Task: estimate the harmonic transition-state theory on r2SCAN+rVV10//rev-vdW-DF2 result for the dissociation step *Mo(PF2)2 → *Mo(PF2) + *PF2 on the (110) facet of Mo (remark: the same calculation in rev-vdW-DF2 missed its lab check on barriers; only an estimate, as no saddle converged; a reactant or product has no intact minimum).
Answer: log10 of the backward rate constant in site⁻¹ s⁻¹ at 300 °C and unit coverages 8.7

Q: What does r2SCAN+rVV10 give for Lu-doped layered hexagonal Ga0.75Sc0.25N (2.08% of cation sites, layers held flat) (stress-free, one quasi-random Ga35Sc12LuN48 cell)?
A: The Ga effective coordination number is 3.9, the average bond distance of Ga to its bonded neighbors is 1.989 Å, the Sc effective coordination number is 4.6, the average bond distance of Sc to its bonded neighbors is 2.120 Å, the Lu effective coordination number is 4.7 and the average bond distance of Lu to its bonded neighbors is 2.180 Å.

Q: What does r2SCAN-D4//PBE0-D3(BJ) give for the gas-phase reaction Al(EtCp)I2 → Al(EtCp)I + I (remark: not checked against measurements)?
A: The ΔH_r(T = 298 K) is 299.7 kJ/mol.

Q: What does ωB97M(2)//PBE0-D3(BJ) give for the gas-phase reaction P(OtBu)3 + H2O → P(OH)(OtBu)2 + tBuOH (remark: not checked against measurements)?
A: The 298 K reaction enthalpy is 0.6 kJ/mol.